Simulation summary

| crystal | system | method | remark | result |
|---|---|---|---|---|
| a free-standing (110) film of 8 cation layers cut from polar orthorhombic (Pca21) Hf0.5Zr0.5O2 | polar axis c, Hf and Zr in alternate planes, 2×1 cell, bare | r2SCAN+rVV10 | the same calculation in HSE06 missed its lab check; the k-mesh can miss a band edge | ionisation energy (from the bulk band edge, mean of both faces) 6.16 eV |
| unsupported (011) nanosheet comprising 7 cationic layers of antipolar Pbca-ZrO₂ | indexed on a 10.1 × 5.3 × 5.1 Å cell, bare | one-shot HSE06 on r2SCAN+rVV10 orbitals and geometries | this method missed its lab check; the k-mesh can miss a band edge | ionisation energy (from the bulk band edge, mean of both faces) 7.61 eV |
| vacuum-separated HfO₂ (011) slab containing 8 cation planes and constructed from the non-centrosymmetric orthorhombic structure (space group Pca2_1) | polar axis c, with 1 × (F⁻ added on the positive face and O replaced by F on the negative face) per 37 Å² cell | HSE06 on r2SCAN+rVV10 geometries | this method missed its lab check; the k-mesh can miss a band edge | ionisation energy (from the bulk band edge, polarization's positive face) 9.58 eV; ionisation energy (from the bulk band edge, polarization's negative face) 7.34 eV |